Calculated properties

1. ZnVO<sub>3</sub> (space group P-1), (0 0 1) slab, thickness t = 5.0 Å: r2SCAN+rVV10 EA 4.26 eV
2. Zn<sub>5</sub>S<sub>4</sub>Se (space group I-4m2), (1 0 0) slab, thickness t = 3.8 Å: HSE EA 2.81 eV
3. RbCa2Cl5 (space group Immm), (100) surface, 4.2 Å film: GGA-PBEsol EA 1.86 eV
4. W<sub>2</sub>S<sub>2</sub>SeTe (space group Cm), isolated sheet, N = 2 layers: HSE06+D3 (remark: doubtful) EA 4.91 eV